We ran CCSD(T)//ωB97X-D3(BJ) on gaseous HfMe(OMe) (name: methoxo(methyl)hafnium) (remark: not checked against measurements) and found that its ionisation energy (vertical) is 6.69 eV, its IP_ad is 6.37 eV, its electron affinity at the fixed neutral geometry is 0.16 eV, its adiabatic electron affinity is 0.27 eV and its vertical detachment energy (VDE) of the anion is 0.33 eV.
When gaseous 4-CF3C6H4NH2 (name: 4-(trifluoromethyl)aniline) is calculated with B2GP-PLYP-D3(BJ)//ωB97X-D3(BJ), the ionisation energy (vertical) is 8.46 eV and the IP_ad is 8.17 eV.